DFT results

Vanadium (V, which isn't a vacancy) on Hf's site in monoclinic HfO2 [P21/c] (charge +2, spin 1/2, about C1 symmetry, nucleus: Hf with 7 O at 2.01 to 2.29 Å, 2.14 Å from the atom with the most spin) was studied in r2SCAN on HSE06 geometries (remark: hardly checked against measurements for such a metal; a lower, rearranged state exists; the isotropic part lacks core polarization), where its A$_{iso}$(¹⁷⁷Hf) equals -17.1 MHz and its dipolar ¹⁷⁷Hf hyperfine coupling constant T (A∥ = a$_{iso}$ + 2T) equals -0.71 MHz.